First-principles data

* 1T-platinum(IV) selenide [P3̄m1], atomically thin sheet, layer count 2: PBE+D3(BJ) cleaving energy 0.72 J m⁻²
* HfS₂ (hafnium disulphide) [P6₃/mmc], atomically thin sheet, 1 layer thick: PBE+D3(BJ) cleaving energy 0.38 J m⁻²
* ZnBi₂Se₄ [R3̄m], atomically thin sheet, layer count 2: PET-OMAD-S+D3(BJ) (machine-learned potential) cleaving energy 0.69 J m⁻²
* SiC (carborundum) [P6̄m2], atomically thin sheet, layer count 2: LDA cleaving energy 0.29 J m⁻²
* ScSbTe₃ [P2/m], atomically thin sheet, layer count 2: PET-OMAD-S+D3(BJ) (machine-learned potential) cleaving energy 0.66 J m⁻²
* CdI2-type titanium(IV) telluride, atomically thin sheet, layer count 4: r²SCAN+D3(BJ)-ATM cleaving energy 0.36 J m⁻²
* TlGaSeTe [P3̄m1], atomically thin sheet, layer count 2: PBE+D3(BJ) cleaving energy 0.29 J m⁻²
* Sb₃GaSe₄Te₂ [Cm], atomically thin sheet, 1 layer thick: r²SCAN+D3(BJ) cleaving energy 0.32 J m⁻²